First-principles data

[DD-PBE0 on HSE06 geometries] rutile GeO2, Mo_Ge defect, charge +1, spin 1/2, about D2h symmetry, nucleus: Ge with 6 O at 1.87 to 1.94 Å, 3.47 Å from the atom with the most spin, mean of 4 alike: ⁷³Ge NQCC (eQV_zz/h) = 18.6 MHz, site spin magnetisation (Voronoi-cell integration) = 0.005 electrons
[DD-PBE0 on HSE06 geometries] diamond (C), (Ge_C + V_C) complex, charge -1, spin 1/2, about C2h symmetry, nucleus: Ge with 6 C at 2.00 to 2.02 Å, part of the defect, 2.02 Å from the atom with the most spin: ⁷³Ge NQCC (eQV_zz/h) = 21.5 MHz, site spin magnetisation (Voronoi-cell integration) = -0.002 electrons
[PBEsol on HSE06 geometries] w-AlN, (Ge_Al + Li_Al) complex, charge +1, spin 1, about C1 symmetry, nucleus: Ge with 4 N at 1.82 to 1.89 Å, part of the defect, 5.01 Å from the atom with the most spin (remark: the ground state is unsure): ⁷³Ge NQCC (eQV_zz/h) = 21.7 MHz, site spin magnetisation (Voronoi-cell integration) = 0.000 electrons
[r²SCAN on HSE06 geometries] wurtzite GaN [P63mc, hexagonal], (Ge_Ga + Mn_Ga) complex, charge 0, spin 5/2, about C1 symmetry, nucleus: Ge with 4 N at 1.83 to 1.89 Å, part of the defect, 3.21 Å from the atom with the most spin: ⁷³Ge NQCC (eQV_zz/h) = 16.1 MHz, site spin magnetisation (Voronoi-cell integration) = 0.013 electrons
[HSE06] c-In2O3, (Ge_In + Zn_In) complex, charge +1, spin 1/2, on the In site with 6 O at a mean 2.18 Å and the In site with 6 O at a mean 2.19 Å, about C1 symmetry, nucleus: Ge with 6 O at 1.89 to 1.98 Å, part of the defect, 5.23 Å from the atom with the most spin (remark: a lower, rearranged state exists; the sign means little, as η is near 1): ⁷³Ge NQCC (eQV_zz/h) = -12.9 MHz, EFG asymmetry parameter η = 0.95
[DD-PBE0 on HSE06 geometries] monoclinic ZrO2 [P21/c], C on O's site next to Ge on Zr's site, charge -1, spin 1/2, on the O site with 4 Zr at a mean 2.21 Å, about C1 symmetry, nucleus: Ge with 3 O at 1.81 to 1.87 Å and 1 C at 1.91 Å, part of the defect, 1.91 Å from the atom with the most spin (remark: this charge is never the stable one): ⁷³Ge NQCC (eQV_zz/h) = 78.6 MHz, site spin magnetisation (Voronoi-cell integration) = -0.003 electrons
[DD-PBE0 on HSE06 geometries] cubic Y2O3 [Ia-3, cubic], (Ge_Y + H_i) complex, charge -1, spin 1/2, on the Y site with 6 O at a mean 2.28 Å, about C1 symmetry, nucleus: Ge with 2 O at 1.92 to 1.93 Å, part of the defect and with the most spin (remark: this charge is never the stable one): ⁷³Ge NQCC (eQV_zz/h) = 56.9 MHz, site spin magnetisation (Voronoi-cell integration) = 0.452 electrons
[HSE06] alpha-Al2O3 [R-3c], Ge on Al's site next to Zn on Al's site, charge -1, spin 1/2, about C3 symmetry, nucleus: Ge with 6 O at 1.99 to 2.07 Å, part of the defect and with the most spin (remark: this charge is never the stable one): ⁷³Ge NQCC (eQV_zz/h) = 10.3 MHz, EFG asymmetry parameter η = 0.00, site spin magnetisation (Voronoi-cell integration) = 0.411 electrons, s-orbital spin population in the atom's PAW sphere = 0.416 electrons, atomic p spin population ρp (PAW sphere) = 0.025 electrons, d-projected spin magnetization within the atom's PAW sphere = -0.002 electrons
[HSE06] hexagonal La2O3 [P-3m1], Ge on La's site next to interstitial O, charge 0, spin 1/2, about C1 symmetry, nucleus: Ge with 4 O at 1.76 to 1.78 Å, part of the defect, 3.1 Å from the atom with the most spin (remark: this charge is never the stable one): ⁷³Ge NQCC (eQV_zz/h) = -11.5 MHz, EFG asymmetry parameter η = 0.77, site spin magnetisation (Voronoi-cell integration) = -0.003 electrons, s-orbital spin population in the atom's PAW sphere = -0.003 electrons, atomic p spin population ρp (PAW sphere) = -0.005 electrons, d-projected spin magnetization within the atom's PAW sphere = 0.003 electrons